First-principles data

Formula & Case & Theory & Remark & Result \\
\hline
oxygen interstitial (O_i) in a-In-Ga-Zn-O with In:Ga:Zn = 1:4:1 & at a site where it rests at charge 0 as a peroxide ion, with O bonded to Zn at 1.96 Å, Ga at 2.08 Å, and O bonded to Ga at 1.88 Å, Zn at 2.08 Å & HSE06 (relaxed in HSE06) & a learned potential made the glass; not checked against measurements, and a related check on crystals missed; one site in one model & correlation energy U -0.55 eV \\
an interstitial O2 molecule in amorphous InGaZnO4 & mean over sites beside voids & HSE06 hybrid DFT & a learned potential made the glass; not checked against measurements, and a related check on crystals missed & correlation energy U 0.37 eV \\
N occupying the oxygen site in amorphous 4:1:1 In-Ga-Zn oxide & on O site, pre-defect bond distances to Ga/In/In = 1.82/2.11/2.17 Å & HSE06 (relaxed in HSE06) & a learned potential made the glass; not checked against measurements, and a related check on crystals missed; one site in one model & correlation energy U 0.48 eV \\
an O vacancy near the interface of monoclinic HfO2(001) on amorphous SiO2 & 2.5 Å into the monoclinic HfO2 from interface 1, at a site bonded to 4 Hf & HISS & one site in one model; the same calculation in HSE06 missed its lab check & disproportionation energy U_eff for 2 D^q → D^(q+1) + D^(q−1), q = +1 -0.11 eV; disproportionation energy U_eff for 2 D^q → D^(q+1) + D^(q−1), q = 0 1.75 eV; disproportionation energy U_eff for 2 D^q → D^(q+1) + D^(q−1), q = -1 0.46 eV \\
oxygen interstitial in a-Ga₂O₃ & at a site where it rests at charge 0 as a peroxide ion, with O bonded to Ga at 2.14 Å, Ga at 2.16 Å, and O bonded to Ga at 1.84 Å & HSE06 hybrid DFT & a learned potential made the glass; not checked against measurements, and a related check on crystals missed; a single hole may be bound too weakly; one site in one model & correlation energy U -1.00 eV \\
an O vacancy near the interface of SiO2 on 4H-SiC(1-100) & 0.3 Å into the amorphous SiO2 from interface 2, at a site bonded to 2 Si & HISS & one site in one model; the same calculation in HSE06 missed its lab check & disproportionation energy U_eff for 2 D^q → D^(q+1) + D^(q−1), q = +1 -0.21 eV \\
interstitial O in amorphous In-Ga-Zn oxide (In:Ga:Zn = 1:3:2) & at a site where it rests at charge 0 as a peroxide ion, with O bonded to Ga at 1.88 Å, Zn at 2.08 Å, and O bonded to Ga at 1.84 Å & DD-PBE0 & a learned potential made the glass; not checked against measurements, and a related check on crystals missed; a single hole may be bound too weakly; one site in one model & correlation energy U -0.43 eV \\
V_O near the interface of m-ZrO₂ (001) over amorphous SiO₂ & site 5.9 Å inside monoclinic ZrO₂, counted from interface 1, coordinated to 3 Zr & TASK & one site in one model; the same calculation in HSE06 missed its lab check & disproportionation energy U_eff for 2 D^q → D^(q+1) + D^(q−1), q = +1 0.48 eV; disproportionation energy U_eff for 2 D^q → D^(q+1) + D^(q−1), q = 0 0.95 eV; disproportionation energy U_eff for 2 D^q → D^(q+1) + D^(q−1), q = -1 0.22 eV \\
near-interfacial H_i defect in an a-Al₂O₃/a-SiO₂ stack & depth of 1.5 Å in amorphous SiO₂ from interface 2, 1 O neighbor(s) in charge state +1, 1 Al neighbor(s) in charge state -1 & r2SCAN meta-GGA & one site in one model; the H stays a proton, with its electrons on the stack's own atoms; the same calculation in HSE06 missed its lab check & disproportionation energy U_eff for 2 D^q → D^(q+1) + D^(q−1), q = 0 -2.68 eV \\
O interstitial in an amorphous In-Ga mixed oxide (In:Ga = 1:5 by moles of metal) & site geometry at q = 0: peroxide, O(1)–Ga 1.95, 1.98 Å, O(2)–Ga 1.92 Å, O(2)–In 2.58 Å & HSE06 (relaxed in HSE06) & a learned potential made the glass; not checked against measurements, and a related check on crystals missed; one site in one model & correlation energy U -0.38 eV \\
near-interface oxygen vacancy in a-Al₂O₃/a-InGa₃Zn₂O₈ & 0.4 Å deep in the a-Al₂O₃ layer measured from interface 2, bonded to 2 Al, 1 Ga and 1 In & r2SCAN meta-GGA & one site in one model; a nearby site is lower; a lower state of another sort isn't counted; includes a wider rearrangement of the stack; not converged with the cell's size; a lower structure may be missing; the same calculation in HSE06 missed its lab check & disproportionation energy U_eff for 2 D^q → D^(q+1) + D^(q−1), q = +1 -1.43 eV \\
oxygen interstitial (O_i) in a-In-Ga-Zn-O with In:Ga:Zn = 3:1:2 & peroxide dumbbell when relaxed at charge 0, O–Ga 1.92 Å and O–Zn 1.98 Å at one end, O–Ga 2.02/2.09 Å at the other & HISS & a learned potential made the glass; not checked against measurements, and a related check on crystals missed; a single hole may be bound too weakly; one site in one model & correlation energy U -2.07 eV \\
self-trapped-hole peroxide state (q = +2) in a-In-Ga-Zn-O with In:Ga:Zn = 2:1:2 & on atoms within a few angstroms of one oxygen site at the valence band top, originally bonded to indium at 2.02 and 2.08 Å and zinc at 2.14 Å & r2SCAN meta-GGA & a learned potential made the glass; not checked against measurements, and a related check on crystals missed; a single hole may be bound too weakly; one site in one model; includes a lasting rearrangement of the glass; the holes would rather be in the valence band & correlation energy U 0.09 eV \\
nitrogen incorporated in place of oxygen in an amorphous In-Zn-O network (In-to-Zn ratio of 1 to 1) & at the oxygen site with four indium nearest neighbours at 2.10, 2.14, 2.17 and 2.18 Å prior to defect formation & HISS & a learned potential made the glass; not checked against measurements, and a related check on crystals missed; a single hole may be bound too weakly; one site in one model & correlation energy U -0.84 eV \\
N on O's site in amorphous In-Zn oxide (In:Zn = 1:2) & at an O site originally bonded to Zn at 1.95 Å, Zn at 2.03 Å, In at 2.12 Å, In at 2.51 Å & HSE06 hybrid DFT & a learned potential made the glass; not checked against measurements, and a related check on crystals missed; a single hole may be bound too weakly; one site in one model; includes a lasting rearrangement of the glass & correlation energy U 0.15 eV \\
Al3≡N• dangling bond near the Al₂O₃/Al₀.₂₅Ga₀.₇₅N(0001) interface & Al₂O₃/Al₀.₂₅Ga₀.₇₅N interface 2, nitrogen-polar (000-1) orientation of the Al₀.₂₅Ga₀.₇₅N, 1.3 Å into the Al₀.₂₅Ga₀.₇₅N & HISS & one site in one model; the same calculation in HSE06 failed its lab check on Si and SiC & disproportionation energy U_eff for 2 D^q → D^(q+1) + D^(q−1), q = 0 0.77 eV \\